Simulation summary

Formula; Space group; System; Functional; Remark; Result
monoclinic HfO2; P21/c; Mn on Hf's site, charge 0, spin 3/2, about C1 symmetry, nucleus: O with 1 Mn at 2.03 Å and 3 Hf at 2.16 to 2.27 Å, 2.03 Å from the atom with the most spin; DFT-HSE06; -; "isotropic hyperfine interaction with the oxygen-17 nucleus 1.28 MHz; anisotropic part b of the ¹⁷O hyperfine interaction (A∥ = a_iso + 2b) 2.23 MHz; eQV_zz/h at the ¹⁷O nucleus -3.62 MHz; electric field gradient asymmetry parameter 0.19; Voronoi spin population of the atom -0.024 electrons; atomic s spin population ρs (PAW sphere) -0.001 electrons"
bare Cu(111) surface; -; ordered monolayer of the carboxylic acid C19H38O2 (R-COOH → RCOO* + ½ H2, R = octadecyl), coverage 5.21 molecules nm⁻², 2 per surface cell; optB88-vdW on rev-vdW-DF2 geometries; "not checked against measurements; noisy by about 0.05 eV"; substrate workfunction (WF) before SAM deposition 5.11 eV
amorphous Ga2O3; -; Ga atom (bonded to 5 O at 1.87 to 2.04 Å), defect-free, quenched sample 4; LAK on r2SCAN geometries; "such values missed their lab check; a learned potential made the glass"; ⁷¹Ga quadrupole coupling constant (C_Q) 8.3 MHz
otherwise H-covered 4H-SiC(0001) with bilayer steps; -; "reaction CH3* + H* → CH2* + H2(g) (elimination from an adsorbed fragment; the group's H leaves with the other site's H) at an atom of a step's edge and the lower terrace's nearest (C-CH3 and Si-H), 2.62 nm² cell"; r2SCAN+rVV10; not checked against measurements; "reaction energy with products at infinite separation 2.05 eV; E_rxn, adsorbed final state, no desorption 2.01 eV; product desorption energy 0.04 eV"
CH3CO(ads) → CH3(ads) + CO(ads) on Ir(111); -; -; harmonic transition-state theory on r2SCAN+rVV10//rev-vdW-DF2; the same calculation in rev-vdW-DF2 missed its lab check on barriers; "log10 of the forward rate constant in s⁻¹ at 200 °C -0.7; log10 of the forward rate constant in s⁻¹ at 300 °C 1.7; log10 of the forward rate constant in s⁻¹ at 400 °C 3.4; log₁₀(k_−1/s⁻¹), reverse step, per site with θ = 1 for each reacting adsorbate, T = 300 °C -4.7"
vacancy-compensated Gd-doped Pca2₁ Hf0.5Zr0.5O2, Gd on 12.5% of cation sites and vacancies on 3.12% of O sites; -; (001)-oriented film at -2% biaxial strain, single Hf14Zr14Gd4O62 special quasirandom structure; DFT (LDA); not checked against measurements; "⟨ε^S⟩, static relative permittivity 25.2; static dielectric constant normal to the film at fixed strain 31.0; ⟨ε∞⟩ 5.19; clamped static relative permittivity along a (long axis) 20.8; ε22^S (static) 23.7; static relative permittivity εr along the polar c-axis at constant strain 31.0"
amorphous In-Ga-Zn oxide (In:Ga:Zn = 3:1:2); -; In atom (bonded to 5 O at 2.09 to 2.19 Å), defect-free, quenched sample 7; HSE06 on r2SCAN geometries; "such values missed their lab check, which had only other elements; a learned potential made the glass"; ¹¹⁵In nuclear quadrupole coupling constant (C_Q) -182 MHz
SiO2 on 4H-SiC(1-100); -; "O atom (bonded to 2 Si at 1.61 to 1.62 Å with an angle of 147°; 6.0 Å into the amorphous SiO2 from the interface) in a stack"; HSE06 ΔSCF; "atoms' shifts narrowly missed their lab check; one small model of the interface"; O 1s core-level shift with respect to the mean binding energy in the a-SiO2 interior 0.02 eV
Ge(100)-(2×1) with two H per dimer, one on each dimer atom; -; reaction Ge-H* + SiH2Cl2 → Ge-SiH2Cl* + HCl, surface cell area 1.28 nm², p = 10 Pa; transition-state theory on rev-vdW-DF2//r2SCAN+rVV10; "this method missed its lab check on sticking probabilities; with estimated vibrations"; log10[k(250 °C)/s⁻¹] for the adsorbed precursor state reacting -1.8
*CH2CHCH → *CHCHCH + *H on the Co/Si-terminated CoSi2(110) facet; -; -; optB88-vdW//rev-vdW-DF2; not checked against measurements; reaction energy E_rxn, non-interacting separate adsorbates -0.32 eV
bulk Ge (Fd-3m) containing Al_Ge defects at a site fraction of 1.56% (6.8×10²⁰ cm⁻³); -; periodic dopants in charge state q = 0, undoped lattice parameters from r2SCAN, w/o SOC, CB edge taken as Ec(L); TASK on r2SCAN geometries; not checked against measurements; "height of the zone-center valley above the bottom of the conduction band in the pure host -0.077 eV; conduction valley shift (EΓ − Ec)_doped − (EΓ − Ec)_undoped 0.040 eV; undoped-host conduction valley offset from the CBM at 0.81 along Γ→X 0.439 eV; Δ-valley shift with respect to the CB edge due to doping (valley at 0.81 of Γ→X) -0.031 eV"
Al5Mo; #167; off-stoichiometric, +0.2 at.% Al; r2SCAN + dilute-defect thermodynamics; this method missed its lab check on diffusion in compounds; "effective activation energy for Al-vacancy-mediated diffusion in the basal plane at 300 °C (formation + migration) 1.60 eV; effective activation energy for diffusion in the basal plane via the Mo antisite-vacancy pair at 300 °C (formation + migration) 6.07 eV; effective activation energy of diffusion perpendicular to the c axis at 300 °C, Al interstitial mechanism, formation and migration included 4.78 eV"
Cl/Si(001)-(2×1) with rebonded SB-type steps; -; "reaction Ge2H6(g) + Cl* → GeH3* + GeH3Cl(g) (exchange with a surface group; the two bonds swap partners) at a surface Si atom that is rebonded to a step, slab model with a 4.73 nm² lateral cell"; transition-state theory on HSE06-D3(BJ)//r2SCAN+rVV10 with a ωB97M-V cluster correction; not checked against measurements; "base-10 logarithm of the per-site rate (s⁻¹, per free site) of barrier crossing from the gas at 1 Torr and 400 °C -13.2; base-10 logarithm of the per-site rate (s⁻¹, per free site) of barrier crossing from the gas at 1 Torr and 600 °C -9.8; base-10 logarithm of the per-site rate (s⁻¹, per free site) of barrier crossing from the gas at 1 Torr and 800 °C -7.6; base-10 logarithm of the per-site rate (s⁻¹, per free site) of barrier crossing from the gas at 1 Torr and 1000 °C -6.0; common logarithm of the rate constant in s⁻¹ for the adsorbed reactant to cross the barrier at 400 °C -5.0; common logarithm of the rate constant in s⁻¹ for the adsorbed reactant to cross the barrier at 600 °C -1.1"
AlN(10-10) with one NH2 on each surface Al atom and one H on each surface N atom; -; "surface N atom (bonded to 2 H and Al, and to Hf of the adsorbate; donating an H bond to N; 0.1 Å above the adsorbate-free surface's top heavy atom) beside the adsorbed product of the step N-H* + Hf(NEtMe)4 → N-Hf(NEtMe)3* + HNEtMe, coverage 1.08 × 10¹⁴ cm⁻²"; PBEsol ΔSCF on r2SCAN+rVV10 geometries; "its lab check passed, but had no case like this; the product may have lower forms"; "EB(N 1s) (adsorbate-free surface E_vac = 0, calibrated to one experimental line) 402.17 eV; ΔEB(N 1s) relative to the substrate line 1.23 eV"
water-solvated [Sb(OH)5(H2O)] complex; -; oct., spin mult. 1; ωB97M-V/SMD//B3LYP-D4 with no outer waters; -; "orbital energy of the HOMO -11.214 eV; E_LUMO (possibly a diffuse state) 0.077 eV; solvation energy ΔE_solv in implicit solvent -135.6 kJ/mol; net dipole moment 5.34 D"
gas-phase reaction AuCl(vtms) → AuCl + SiMe3(vinyl); -; vtms: vinyltrimethylsilane; ωB97M(2)//PBE0-D3(BJ); this method missed its lab check; bond dissociation enthalpy at 298 K 218.8 kJ/mol
Rh(CH2CHCH2)3(ads) → Rh(CH2CHCH2)2(ads) + CH2CHCH2(ads) on H-covered Rh(111), initial H coverage 5.1 atoms nm⁻²; -; slab area 1.57 × 10⁻¹⁴ cm² per cell; rev-vdW-DF2; "this method missed its lab check on clean surfaces' barriers; any barrier to entering the layer is left out; only an estimate, as no saddle converged"; apparent activation barrier, referenced to the gas-phase reactant -0.90 eV
rock-salt magnesium oxide; -; As dopant on an O site (As_O), q = +1, S = 2/2, without phonon–carrier scattering, n_def = 1×10²⁰ cm⁻³; HSE06 (partly with r2SCAN force constants) + T-matrix and Boltzmann transport; "the same calculation in r2SCAN missed its lab check on dopants that give free carriers; leaves out scattering by the defect's spin or reorientation"; κL (300 K, defect mass perturbation only) 45.8 W/mK
vacancy-compensated Al-doped Pca2₁ ZrO2, Al on 6.25% of cation sites and vacancies on 1.56% of O sites; -; (001) layer strained biaxially by -3%, random alloy modelled by a single Zr30Al2O63 SQS, no domain walls, long axis as 1 and polarization direction as 3, fluorite taken as the nonpolar reference; DFT-r2SCAN; "not checked against measurements; functionals disagree widely"; d33,f (clamped film, out-of-plane) -0.61 pm/V
the gas-phase dissociative electron attachment e⁻ + RhCl(PF3)2 → RhCl(PF3) + PF3⁻; -; -; PBE0-D3(BJ)//ωB97X-D3(BJ); "not checked against measurements; a ground state's spin is unsure"; thermochemical threshold Eth(0 K) 2.19 eV
3-layer stack of H-MoTe2 in AbA BcB CaC stacking; -; stacking order: bottom → top, anions: uppercase; r2SCAN+rVV10; not checked against measurements; "avg. ESP at layer 2 atoms minus avg. ESP at layer 1 atoms (bottom-up numbering) -45.1 mV; areal density of electrons transferred upward from layer 1 to layer 2 1.45 ×10¹² cm⁻²; avg. ESP at layer 3 atoms minus avg. ESP at layer 2 atoms (bottom-up numbering) -57.3 mV; areal density of electrons transferred upward from layer 2 to layer 3 1.64 ×10¹² cm⁻²"
gaseous ZnMe(OSiH3)⁺; -; doublet, cation of: methyl(siloxo)zinc; ωB97X-D3(BJ); -; ZPVE 1.693 eV
a free-standing (100) film of 6 cation layers cut from polar orthorhombic (Pca21) HfO2; -; polar axis c, 1×2 cell, bare, doped with 2 Al for Hf and 1 O vacancy per 51 Å² cell, dopants in the second cation layer; one-shot HSE06 on r2SCAN+rVV10 orbitals and geometries; "not checked against measurements; the doped film is only metastable"; Al solution energy referenced to α-Al2O3 and m-HfO2 0.708 eV per Al
aqueous cleavage of the Al-F bond of [AlF(H2O)4-F]⁺ by F⁻; -; 1 M etchant, 3 more waters treated explicitly, bond from the metal to the incoming group forms first; r2SCAN-D4/SMD//B3LYP-D4; "this method missed its lab check; ωB97M-V's barriers on metals are below measured ones"; "effective activation Gibbs energy at 25 °C (maximum rise above the lowest preceding minimum, reactants included) 58.1 kJ/mol; log10(k_Eyring/s⁻¹) per bond at 25 °C with 1 mol/L etchant 2.6"
ring-C5 adsorbed on Mo(321); -; ring-C5: a ring of bare carbon atoms; RPBE//rev-vdW-DF2; the same calculation in rev-vdW-DF2 missed its lab check; formation energy w.r.t. CH4(g) + H2(g) 8.88 eV
titanium; #194; H bound to a monovacancy, exposed to H2 gas at 1 bar, equilibrium vacancy population, compound formation suppressed; DFT-r2SCAN; not checked against measurements; "base-10 logarithm of the solid solubility of hydrogen at 100 °C in atoms per matrix atom -23.3; base-10 logarithm of the solid solubility of hydrogen at 400 °C in atoms per matrix atom -14.1; base-10 logarithm of the solid solubility of hydrogen at 800 °C in atoms per matrix atom -9.9"
amorphous Ga-Zn oxide (Ga:Zn = 1:1); -; "O atom (bonded to 2 Ga and 1 Zn; 2.73 Å from the defect) (the higher in shift of 2 such) at an O vacancy holding two H (charge 0; as two H on metals; the missing O was bonded to 2 Ga and 2 Zn; nearest metals Ga at 1.9 Å, Zn at 2.3 Å, Zn at 2.7 Å, Zn at 3.0 Å and Ga at 3.0 Å)"; DFT-r2SCAN; "not checked against measurements; a learned potential made the glass; with the core hole its sign may differ"; "initial-state O 1s core-level binding energy shift relative to the O average in the defect-free film 0.26 eV; O 1s binding energy shift in the initial-state approximation, relative to the same atom without the defect 0.31 eV"
Ag(111) at a terrace loading of 0.9 Cl/nm²; -; etch step *Ag + *Cl → AgCl(g) (the Ag is an adatom, and takes Cl from the terrace), periodic surface cell, 1.15 nm² in area; rev-vdW-DF2//r2SCAN+rVV10; "not checked against measurements; the saddle may be that of another motion"; "activation energy barrier 0.08 eV; reverse barrier height referenced to the adsorbed products 0.04 eV; overall barrier height with desorption, max(Ej − Ei) for state j after state i 2.03 eV"
gas-phase dissociative electron attachment e⁻ + VCl3(NHMe) → VCl2(NHMe)⁻ + Cl; -; -; PBE0-D3(BJ)//ωB97X-D3(BJ); not checked against measurements; thermochemical threshold Eth(0 K) 1.55 eV
isolated neutral Mg–Au diatomic system; -; state: lowest found, energy reference: free atoms; scalar-relativistic MP2; not checked against measurements; "pair potential V(r) at r = 0.6 Å 784.6 eV; pair potential V(r) at r = 0.7 Å 464.6 eV; pair potential V(r) at r = 0.8 Å 288.0 eV; pair potential V(r) at r = 0.9 Å 183.7 eV; pair potential V(r) at r = 1 Å 119.2 eV; pair potential V(r) at r = 1.1 Å 77.13 eV"
bare Ru(0001); -; reaction SiMe2(nBu)(NMe2) → SiMe2(nBu)* + NMe2* (SiMe2(nBu)(NMe2) = butyl(dimethylamino)dimethylsilane), 1.01 nm² cell; r2SCAN+rVV10; crowded by its periodic images; "partial charge of the reacting Ru atom at the transition state from Bader analysis 0.16 e; partial charge of the reacting Si atom at the transition state from Bader analysis 2.58 e; partial charge of the reacting N atom at the transition state from Bader analysis -1.30 e"
zinc-blende ZnSe; F-43m; interstitial H, in its lowest form at each charge; DFT-r2SCAN; not checked against measurements; "ε(1+/1−) − Ev 1.31 eV; rate of change with pressure of ET − EV for the (+1/-1) level -36 meV/GPa; shift per unit pressure of the (+1/-1) trap depth measured from the conduction band edge, EC − ET 102 meV/GPa"